First-principles data

Crystal	Symmetry	System	Theory	Remark	Result
Sn13C	#119	at 4 GPa	r²SCAN	-	electronic DOS in a window of about ±0.4 eV centered on the Fermi energy 0.169 states/eV per atom
TiCoIrPt	#93	-	GGA-PBEsol	-	electronic DOS in a window of about ±0.4 eV centered on the Fermi energy 1.034 states/eV per atom; DOS spin polarization near E_F -41.82 %; maximum site-projected spin moment 1.432 μ_B
MnFe2Pt9	#123	-	HSE03	not the ground state	electronic DOS in a window of about ±0.4 eV centered on the Fermi energy 0.422 states/eV per atom; DOS spin polarization near E_F 4.35 %; maximum site-projected spin moment 4.348 μ_B
CoNi7B4	#38	+2% uniaxial strain along [001]	SOGGA	-	electronic DOS in a window of about ±0.4 eV centered on the Fermi energy 0.741 states/eV per atom; DOS spin polarization near E_F -6.84 %; maximum site-projected spin moment 0.471 μ_B
Hf2TiIrO8	#12	-3% biaxial strain in the (001) plane	r²SCAN	-	electronic DOS in a window of about ±0.4 eV centered on the Fermi energy 0.231 states/eV per atom; DOS spin polarization near E_F -70.60 %; maximum site-projected spin moment 0.642 μ_B; strain energy per atom 19.71 meV atom⁻¹; half-trace of the in-plane stress tensor (compression negative) -8.735 GPa
WCoGe	#62	-	vdW-DF3-opt1	-	electronic DOS in a window of about ±0.4 eV centered on the Fermi energy 0.713 states/eV per atom
NbW5Mo2	#123	-	r²SCAN	-	electronic DOS in a window of about ±0.4 eV centered on the Fermi energy 0.416 states/eV per atom; total energy with respect to the I4/mmm-ordered phase 0.815 meV atom⁻¹
Au9Zn2Cu	#65	-	r²SCAN	-	electronic DOS in a window of about ±0.4 eV centered on the Fermi energy 0.278 states/eV per atom
PdSnSe4	#14	-	rVV10	-	electronic DOS in a window of about ±0.4 eV centered on the Fermi energy 0.460 states/eV per atom; G_VRH 12.05 GPa; E_Hill 33.69 GPa; E − E(C2/m) 66.50 meV atom⁻¹; Poisson's ratio from the Hill-averaged bulk and shear moduli 0.398; polycrystalline P-wave velocity 3.460 km s⁻¹
Y3IrCuNiAl3	P-6	-	MS-B86bl	-	electronic DOS in a window of about ±0.4 eV centered on the Fermi energy 0.765 states/eV per atom
TaTiSi4	#13	-	r2SCAN+SOC	-	electronic DOS in a window of about ±0.4 eV centered on the Fermi energy 0.270 states/eV per atom
Ta3TiMn8Al4	#221	-	BLYP	-	electronic DOS in a window of about ±0.4 eV centered on the Fermi energy 0.733 states/eV per atom; DOS spin polarization near E_F -79.18 %; maximum site-projected spin moment 1.291 μ_B